According to HISS, LiMgCuSn [F-43m] (remark: without LO-TO splitting) has a highest phonon wavenumber at q = 0 (without LO–TO splitting) of 355 1/cm.
According to PBEsol, Ta2WNb2C5 [#156] has a lowest zone-centre optic mode frequency (negative when imaginary) of 59.69 1/cm, a ρph(300 K) in the ab plane of 42.06 μΩ cm, a total EPC strength λ of 1.136 and a 300 K electron mean free path of 1.910 nm.
At the PET-OMAD-S (machine-learned potential) level, columbium (Nb) [#227] shows a bulk modulus K of 159 GPa. Measurements on Nb (bcc, Im-3m) find a bulk modulus of 170.3 GPa.
According to r²SCAN, Al6N2P2SbAs [#1] has an electronic DOS in a window of about ±0.4 eV centered on the Fermi energy of 0.047 states/eV per atom.
According to mBJ, ZnSiO3 [Amm2] (remark: doubtful) has a hole conductivity effective mass (directional harmonic mean) of 2.117 m₀.
At the HSE06+D3(BJ) level, Hf2Sn2Te3S5 [P1] (remark: doubtful: the gap is so narrow that the bands may be inverted) shows an electron effective mass of 0.30 m₀.
At the r²SCAN level, Sc4La3BiO12 [#1] ((001) in-plane biaxial strain of -2%) shows a largest O–ligand distance in the first coordination shell of 2.456 Å and a strain along the (001) plane normal of 1.451 %.
According to r²SCAN, IrAlS [#31] has an electron effective mass of 0.65 m₀.